Calculated properties

[rev-vdW-DF2] dmap adsorbed on Cu(111), dmap: 1-dimethylamino-2-propoxide (remark: this method missed its lab check): formation energy (gas-phase reference states: CH4, H2O, NH3, H2) = 3.64 eV
[r²SCAN+rVV10//rev-vdW-DF2] cyclic CCCH2CHCHCCH2CH adsorbed on the Rh(211) surface (remark: the same calculation in rev-vdW-DF2 missed its lab check; the slab's lower magnetic state isn't used): formation energy relative to CH4(g) and H2(g) = 8.53 eV
[rev-vdW-DF2] ring-C6 adsorbed on Si-terminated PtSi(011) (axes b < a < c), ring-C6: a ring of bare carbon atoms (remark: this method missed its lab check): formation energy relative to CH4(g) and H2(g) = 12.93 eV
[HSE06] one added water molecule (whole or as two hydroxyls) in amorphous InGaZnO4 of low density (4.75 g/cm³), at a site beside a void where it rests at charge 0 as two hydroxyls, with O bonded to Zn at 2.08 Å, Zn at 2.13 Å, Zn at 2.16 Å, and O bonded to Zn at 1.99 Å, In at 2.12 Å, Fermi level at the conduction band minimum, against water vapour (remark: a learned potential made the glass; not checked against measurements, and a related check on crystals missed; without dispersion; one site in one model): energy required to form the defect in charge state 0 = -2.33 eV